Calculated properties

ring-opening step cyclo[CCH(O)CH₂CH₂CCHCH₂CH]* -> CCHCH₂CHCCH₂CH₂CHO* on the Ru(0001) surface | r2SCAN+rVV10//rev-vdW-DF2 (remark: not checked against measurements) | reaction energy (each species adsorbed separately): -0.80 eV
the reaction CH2C(C)CH* + O* → CHC(C)CH* + OH* on Mo(111) | RPBE//rev-vdW-DF2 (remark: not checked against measurements) | reaction energy (each species adsorbed separately): 0.25 eV